ZrIr6Si4 (P-6m2)
functional: r²SCAN
states at the Fermi level per eV per atom of its element (Zr 4d): 0.56
states at the Fermi level per eV per atom of its element (Ir 5d): 0.60
states at the Fermi level per eV per atom of its element (Si 3p): 0.13

La<sub>2</sub>MoC<sub>2</sub> (P4<sub>2</sub>/mnm)
functional: r²SCAN
states at the Fermi level per eV per atom of its element (La 5d): 0.42
states at the Fermi level per eV per atom of its element (La 4f): 0.10
states at the Fermi level per eV per atom of its element (Mo 4d): 0.84
states at the Fermi level per eV per atom of its element (C 2p): 0.16

Tl<sub>3</sub>Mn<sub>2</sub>ScTe<sub>6</sub> (C2/m)
functional: r²SCAN+rVV10
states at the Fermi level per eV per atom of its element (Tl 6s): 0.10
states at the Fermi level per eV per atom of its element (Tl 6p): 0.10
states at the Fermi level per eV per atom of its element (Mn 3d): 0.28
states at the Fermi level per eV per atom of its element (Sc 3d): 0.20
states at the Fermi level per eV per atom of its element (Te 5s): 0.012
states at the Fermi level per eV per atom of its element (Te 5p): 0.52

BaIn<sub>2</sub>Sn<sub>4</sub> (Cmmm)
functional: r²SCAN
states at the Fermi level per eV per atom of its element (Ba 5d): 0.26
states at the Fermi level per eV per atom of its element (In 5s): 0.077
states at the Fermi level per eV per atom of its element (In 5p): 0.27
states at the Fermi level per eV per atom of its element (Sn 5s): 0.066
states at the Fermi level per eV per atom of its element (Sn 5p): 0.37

Zr<sub>3</sub>Co<sub>8</sub>Ga (P3m1)
functional: r²SCAN
states at the Fermi level per eV per atom of its element (Zr 4d): 0.42
states at the Fermi level per eV per atom of its element (Co 3d): 0.84
states at the Fermi level per eV per atom of its element (Ga 4s): 0.033
states at the Fermi level per eV per atom of its element (Ga 4p): 0.28

MgNiRuGa (Pmmm)
functional: r²SCAN
states at the Fermi level per eV per atom of its element (Ni 3d): 0.33
states at the Fermi level per eV per atom of its element (Ru 4d): 0.69
states at the Fermi level per eV per atom of its element (Ga 4s): 0.018
states at the Fermi level per eV per atom of its element (Ga 4p): 0.16

RuZnGe<sub>4</sub> (I4/mcm)
functional: r²SCAN
states at the Fermi level per eV per atom of its element (Ru 4d): 0.19
states at the Fermi level per eV per atom of its element (Zn 3d): 0.002
states at the Fermi level per eV per atom of its element (Ge 4s): 0.039
states at the Fermi level per eV per atom of its element (Ge 4p): 0.072

Ca<sub>2</sub>CoAl<sub>4</sub>Ge<sub>2</sub> (I4/mmm)
functional: r²SCAN
states at the Fermi level per eV per atom of its element (Ca 3d): 0.17
states at the Fermi level per eV per atom of its element (Co 3d): 0.20
states at the Fermi level per eV per atom of its element (Al 3p): 0.20
states at the Fermi level per eV per atom of its element (Ge 4s): 0.010
states at the Fermi level per eV per atom of its element (Ge 4p): 0.24

La<sub>2</sub>ZnGa<sub>3</sub> (Fmmm)
functional: r²SCAN
states at the Fermi level per eV per atom of its element (La 5d): 0.93
states at the Fermi level per eV per atom of its element (La 4f): 0.065
states at the Fermi level per eV per atom of its element (Zn 3d): 0.014
states at the Fermi level per eV per atom of its element (Ga 4s): 0.010
states at the Fermi level per eV per atom of its element (Ga 4p): 0.35

Fe<sub>2</sub>NiB (Pnma)
functional: r²SCAN
states at the Fermi level per eV per atom of its element (Fe 3d): 0.59
states at the Fermi level per eV per atom of its element (Ni 3d): 0.44
states at the Fermi level per eV per atom of its element (B 2p): 0.19

Mg<sub>4</sub>CuAu<sub>5</sub> (P4/mmm)
functional: r²SCAN
states at the Fermi level per eV per atom of its element (Cu 3d): 0.081
states at the Fermi level per eV per atom of its element (Au 5d): 0.048

ScMg<sub>2</sub> (C2/m)
functional: r²SCAN
states at the Fermi level per eV per atom of its element (Sc 3d): 1.03

Pd2Ga3 (P-3m1)
functional: r²SCAN
states at the Fermi level per eV per atom of its element (Pd 4d): 0.17
states at the Fermi level per eV per atom of its element (Ga 4s): 0.12
states at the Fermi level per eV per atom of its element (Ga 4p): 0.20

Rh<sub>2</sub>CuInB (P4/mmm)
functional: r²SCAN
states at the Fermi level per eV per atom of its element (Rh 4d): 0.29
states at the Fermi level per eV per atom of its element (Cu 3d): 0.089
states at the Fermi level per eV per atom of its element (In 5s): 0.022
states at the Fermi level per eV per atom of its element (In 5p): 0.20
states at the Fermi level per eV per atom of its element (B 2p): 0.18

CaCuZn3 (Cmcm)
functional: r²SCAN
states at the Fermi level per eV per atom of its element (Ca 3d): 0.66
states at the Fermi level per eV per atom of its element (Cu 3d): 0.078
states at the Fermi level per eV per atom of its element (Zn 3d): 0.007

Tb<sub>2</sub>Ir<sub>3</sub>Ge<sub>5</sub> (Ibam)
functional: r²SCAN
states at the Fermi level per eV per atom of its element (Tb 5d): 0.41
states at the Fermi level per eV per atom of its element (Ir 5d): 0.35
states at the Fermi level per eV per atom of its element (Ge 4s): 0.032
states at the Fermi level per eV per atom of its element (Ge 4p): 0.23